When a neutral lanthanum interstitial (La(i)) in TlLa3C in Pm-3m (35-atom cell) is calculated with r2SCAN, the DOS near E_F (about ±0.4 eV) is 0.554 states/eV per atom.
We ran rVV10 on a neutral tellurium-on-sulfur antisite defect (TeS) (site 6 of 6) in Zr2Hf3S6Te4 in P1 (30-atom cell) (remark: doubtful: it relaxed to a cell whose proportions differ from the given one's by over 8%) and found that its DOS near E_F (about ±0.4 eV) is 0.233 states/eV per atom.